DFT results

Within r2SCAN, Y6ZnS5 in C2/m is found to have a nearest neighbours (Y–Zn) of 2.78 Å and a nearest neighbours (Y–S) of 2.79 Å. Cs<sub>2</sub>VCl<sub>3</sub>F in Immm, orthorhombic was studied in r2SCAN+U+rVV10, where its nearest neighbours (V–F) equals 2.13 Å, its nearest neighbours (V–Cl) equals 2.52 Å and its nearest neighbours (Cs–Cl) equals 3.33 Å. ordered Cs<sub>0.5</sub>Na<sub>0.5</sub>OsO<sub>4</sub> in P-3m1, trigonal was studied in r2SCAN, where its nearest neighbours (Os–O) equals 1.74 Å, its nearest neighbours (Na–O) equals 2.35 Å and its nearest neighbours (Cs–O) equals 3.16 Å. NdRuGe in P4/nmm, tetragonal was studied in r2SCAN, where its nearest neighbours (Ru–Ge) equals 2.52 Å and its nearest neighbours (Nd–Ru) equals 3.03 Å. Within r2SCAN, monoclinic Ni4AuN in C2/c is found to have a nearest neighbours (Ni–N) of 1.84 Å and a nearest neighbours (Ni–Au) of 2.57 Å. Within r2SCAN+U, BaLa<sub>2</sub>CrO<sub>5</sub> in Immm, orthorhombic is found to have a nearest neighbours (Cr–O) of 1.93 Å, a nearest neighbours (La–O) of 2.40 Å and a nearest neighbours (Ba–O) of 3.03 Å. Ti2ZnIn in P4/mmm was studied in r2SCAN, where its nearest neighbours (Ti–Zn) equals 2.78 Å and its nearest neighbours (In–In) equals 2.89 Å. Within r2SCAN+U, BaTi<sub>8</sub>O<sub>16</sub> in I-4, tetragonal is found to have a nearest neighbours (Ti–O) of 1.88 Å and a nearest neighbours (Ba–O) of 2.96 Å. Ti12CuGa3 in P4/mmm was studied in r2SCAN, where its nearest neighbours (Ti–Cu) equals 2.81 Å, its nearest neighbours (Ti–Ti) equals 2.81 Å and its nearest neighbours (Ti–Ga) equals 2.82 Å. Within r2SCAN, GaRh<sub>5</sub>S<sub>8</sub> in F-43m, cubic is found to have a nearest neighbours (Rh–S) of 2.32 Å and a nearest neighbours (Ga–S) of 2.33 Å. Co<sub>5</sub>Pt<sub>4</sub> in I4/mmm, tetragonal was studied in r2SCAN, where its nearest neighbours (Co–Co) equals 2.40 Å and its nearest neighbours (Co–Pt) equals 2.64 Å. LaAgSe2 in Cc was studied in r2SCAN+rVV10, where its nearest neighbours (Ag–Se) equals 2.65 Å and its nearest neighbours (La–Se) equals 2.96 Å.